First-principles data

| Crystal | Space group | Case | Theory | Result |
|---|---|---|---|---|
| HfNbTiN3 | P312 | - | PET-OMat-S (machine-learned potential) | formation enthalpy -1.29 eV atom⁻¹ |
| Ca2C4N4SeS3 | P1 | - | GGA-PBEsol | static dielectric constant 8.3 |
| TiSiO4 | Pmc21 | - | r²SCAN | formation enthalpy -3.04 eV atom⁻¹ |
| Zn2Hg2Cd3Se7 | R3m | - | GGA-PBEsol | lowest zone-center optical phonon frequency (negative if imaginary) 16.22 cm^-1; κl,avg (300 K) 1.432 W/m-K; lattice thermal conductivity κ⊥ (normal to c) at 300 K 1.628 W/m-K; c-axis phonon thermal conductivity κph at T = 300 K 1.039 W/m-K; directionally averaged lattice thermal conductivity at 300 K without isotope scattering 1.448 W/m-K |
| Zr3NbN4 | Pmmm | - | GGA-PBEsol | density of states within about 0.2 eV of the Fermi energy 0.353 states/eV per atom |
| Ag2SrSe2 | R-3m | - | SevenNet-0 (machine-learned potential) | lowest zone-center optical phonon frequency (negative if imaginary) 48.45 cm^-1 |
| In2BSb3 | I-4m2 | - | PET-OMAD-S (machine-learned potential) | lowest zone-center optical phonon frequency (negative if imaginary) 36.38 cm^-1 |
| ZnLiKTe2 | I-4m2 | - | r²SCAN | calculated bandgap 2.02 eV |
| Mg2AsN3 | Cmc21 | - | r²SCAN | directionally averaged hole effective mass (harmonic mean) 1.315 m_0; max. Γ phonon freq. (computed cell) 838.4 cm^-1 |
| Mg3BN3 | P4/mmm | - | MS0 | calculated bandgap 0.70 eV |
| rock-salt CaSe | Fm-3m | - | GGA-PBEsol | κl,avg (300 K) 15.13 W/m-K; directionally averaged lattice thermal conductivity at 300 K without isotope scattering 16.47 W/m-K |
| Pb2CGe | Fmm2 | - | BEEF-vdW | average volume per atom 29.3 Å³ per atom |
| TiSiC2 | R3m | pressure: 4.5 GPa | PBEsol on HSE06 bands with spin–orbit coupling | μp at 300 K (isotropic average) 53.84 cm²/Vs; basal-plane hole mobility at 300 K 35.37 cm²/Vs; hole mobility along the c axis at 300 K 90.77 cm²/Vs |
| Na3LiCl4 | Imm2 | - | r²SCAN | average high-frequency dielectric constant 2.196; zero-frequency electronic refractive index (directional average) 1.482 |
| BiAlBa2O6 | Fm-3m | - | HSE | formation enthalpy -2.24 eV atom⁻¹ |
| RuTiZr | I4mm | - | SOGGA | formation enthalpy -0.42 eV atom⁻¹ |